With RPBE on r2SCAN+rVV10 geometries, we obtain for single Bi atom on free-standing ML 1H-WS2 with a pair of nearest-neighbour vacant S columns (remark: not checked against measurements) an activation energy for penetration of the sheet from the site where it lands of 5.28 eV.
Calculations on BuPO3H2 adsorbed on TiN(111), with a full layer of NH in the places of the next N (coverage 0.68 per nm², intact) with vdW-DF2 (remark: not checked against measurements; an idealized termination) yield an electronic adsorption energy ΔE_ads, exothermic negative of -0.64 eV.
With r²SCAN, we obtain for Cu4MgY [F-43m] (remark: not checked against measurements) an Y s-state weight in the summed PDOS at EF of 9 %, an Y-p fraction of the projected DOS at the Fermi energy of 2 %, an Y d contribution to the projected density of states at the Fermi level of 28 %, a Mg s-state weight in the summed PDOS at EF of 2 %, a Mg-p fraction of the projected DOS at the Fermi energy of 7 % and a Cu s-state weight in the summed PDOS at EF of 13 %.
With rev-vdW-DF2, we obtain for the band of the O-H stretch of OH bonded to Si (the higher in wavenumber of 2 such; one mode per cell) on amorphous Si2N2O with 1.7 NH2/nm², 3.4 OH/nm² and 3.4 NH/nm² (1.2 nm² cell) (remark: one small patch, and a learned potential made the glass) a bond length averaged over the stretching bonds of 0.974 Å.
Calculations on the reaction cyclo[CH(SiH)CHCHCHCH]* → cyclo[CH(Si)CHCHCHCH]* + H* on Ni/Si-terminated NiSi(010) (axes b < a < c) with RPBE//rev-vdW-DF2 (remark: not checked against measurements) yield a reaction energy at infinite separation of the adsorbed species of 0.35 eV.
Calculations on a nitrogen vacancy defect (VN) in h-boron nitride (at the measured lattice, charge +1) with r²SCAN (remark: the vacancy's electrons may be shared out unevenly) yield a N Bader charge averaged over 2 atoms located 3.6 Å from the center of the defect of -2.22 e.
Calculations on a 4-atom Cu cluster on bare rutile TiO2(110) (lowest form found, unreacted with the surface) with r2SCAN+rVV10 (remark: this method missed its lab check; depends on the slab's thickness) yield an average adatom–adatom binding energy per atom of the cluster, isolated-adatom reference (positive = attractive) of 0.58 eV, an E_detach (one atom to an isolated adatom) of 0.75 eV, an E_f/atom, referenced to the bulk metal of 1.45 eV, a binding energy per atom relative to free atoms (positive = bound) of 2.69 eV and a fragmentation energy, N → 2 + 2 atoms, both fragments adsorbed of 0.49 eV.
With rev-vdW-DF2 on r2SCAN+rVV10 geometries, we obtain for the reaction Ge-O + H2O → Ge-OH + H-O of one molecule with one Ge-O bond in non-crystalline GeO2 (at the bond with the lowest transition state found) (remark: barely checked against measurements; a learned potential made the glass; probably about 0.2 eV too low, to judge by coupled cluster on molecules) an activation energy relative to the molecule's lowest-energy state next to the bond of 0.47 eV.